Calculated properties

HSE06 hybrid DFT run on GaAlNAs (Cm, no. 8) finished: density of states within about 0.4 eV of the Fermi energy = 0.037 states/eV per atom
vdW-DF-cx run on TiNiCu2, (001) film, about 10 Å thick ({001} on the underlying tetragonal axes), with Ag for the outermost Cu finished: vacuum work function = 4.10 eV
SevenNet-l3i5 (machine-learned potential) run on ordered BaY2Se1.5S1.5 (C2/m, no. 12) finished: mean atomic volume = 26.0 A^3/atom
HSE06 hybrid DFT run on yttrium bismuth selenide (YBiSe) (P4/nmm, no. 129), (100) surface plane, 10.6 Å thick layer (remark: doubtful: it includes the strain energy of another functional's geometry) finished: surface energy σ = 0.51 J/m²
DSH run on SrLaAgSeTe2 (Cmcm), neutral Se-on-Te antisite, 36-atom cell finished: calculated maximum bandgap in the neighbourhood of the Fermi energy = 2.001 eV, calculated ε(lowest unoccupied) − ε(highest occupied) = 2.001 eV
PET-MAD-S 1.6 (machine-learned potential) run on CaPtGa (P-6m2) finished: elastic stiffness c44 = 27.16 GPa, ν (Hill average) = 0.342, polycrystalline P-wave velocity = 3.646 km s⁻¹, v_t (polycrystal) = 1.786 km s⁻¹, Θ_D (elastic) = 213.7 K
r2SCAN meta-GGA run on ordered Sn0.5Ge0.5 (Cm, no. 8), neutral missing germanium atom (next to 1 Ge and 3 Sn), calculated in a cell of 36 atoms finished: average nearest-neighbor outward relaxation at the defect site = -0.412 Å, largest displacement magnitude among host-lattice atoms = 0.859 Å
r2SCAN meta-GGA run on Au6Cu5 (Immm), (001) surface, 5.9 Å film finished: ⟨d_NN⟩ = 2.609 Å, distance between the top and bottom atomic planes of the slab = 4.297 Å, smallest interatomic separation = 2.591 Å
r2SCAN meta-GGA run on Pd2CuSn (Pmmm), Au substituting for Pd (site 3 of 5), 6.25% Au finished: density of states within about 0.4 eV of the Fermi energy = 0.449 states/eV per atom
rVV10 run on CoAl3 intermetallic (P63/mmc, no. 194), (0001) surface plane, 15.0 Å thick layer finished: vacuum work function = 3.82 eV
sX-LDA run on MnSbS2Cl (Pnma, no. 62), (010) surface plane, 7.5 Å thick layer (remark: not the ground state) finished: electron affinity (EA) = 4.05 eV
DFT (PBEsol) run on strontium molybdenum nickel phosphide (SrMoNiP2) (I-4m2, no. 119), (100) surface plane, 3.9 Å thick layer finished: net spin moment = 0.36 Bohr magnetons per atom
r2SCANh run on Zn7S4Te3 (R3m, no. 160), neutral missing zinc atom (site 3 of 7), calculated in a cell of 42 atoms (remark: doubtful: the moment doesn't fit the electron count, so bands are partly filled on this k-mesh) finished: calculated maximum bandgap in the neighbourhood of the Fermi energy = 1.690 eV, calculated ε(lowest unoccupied) − ε(highest occupied) = 0.000 eV, net μ_spin per cell = 1 Bohr magnetons, largest on-site spin moment = 0.177 Bohr magnetons
DFT (PBEsol) run on Ca2Ag4ZnGa3 (C222) finished: density of states within about 0.4 eV of the Fermi energy = 0.462 states/eV per atom
vdW-DF2 run on Hf3Ti3GeSi2 (P-62m, no. 189) finished: density of states within about 0.2 eV of the Fermi energy = 0.595 states/eV per atom
rev-vdW-DF2 run on SnGe4C (Cm), In substituting for Ge (next to 1 C), 4.17% In finished: density of states within about 0.4 eV of the Fermi energy = 0.147 states/eV per atom
r2SCAN meta-GGA run on LaTiPt2Zn intermetallic (I-4m2, no. 119) finished: length of lattice vector a = 4.066 Å, c = 12.00 Å, theoretical density = 10.75 g/cm3, ⟨d_NN⟩ = 2.720 Å, smallest interatomic separation = 2.603 Å
DFT (PBEsol) run on InGa5N5Sb (P3m1, no. 156), substitutional arsenic impurity at the nitrogen site (site 3 of 5), 1/15 substitution finished: substitution energy = 1.17 eV
r2SCAN meta-GGA run on lutetium silver telluride (LuAgTe2) (P-421m, no. 113), (100) surface plane, 6.9 Å thick layer finished: ionisation energy = 5.75 eV
PET-MAD-S 1.6 (machine-learned potential) run on ordered MoReS2.5Te1.5 (Pm, no. 6), neutral missing rhenium atom (4-fold site), 48-atom cell, chemical potentials of the pure elements (remark: doubtful: it includes the strain energy of another functional's geometry) finished: defect formation energy = 1.16 eV
r2SCAN meta-GGA run on Mg2AgAlTe4 (I-42m), Sb substituting for Te, 1 in 20 finished: length of lattice vector a = 6.439 Å, c = 12.47 Å, avg. dopant–NN distance (4 neighbors) = 2.763 Å, lattice volume change on a per-atom basis = 0.123 %
r2SCAN meta-GGA run on Hf4C2AsTe (P-6m2), (11-20) surface, 3.4 Å film finished: surface energy σ = 1.40 J/m²
r2SCAN meta-GGA run on Ge9C (Cm, no. 8), (010) surface plane, 7.7 Å thick layer finished: electron affinity (EA) = 4.60 eV
r2SCAN+rVV10 run on zirconium iron germanide (ZrFe3Ge2) (P63/mmc, no. 194), neutral missing iron atom (14-fold site), 36-atom cell, chemical potentials of the pure elements finished: defect formation energy = 1.11 eV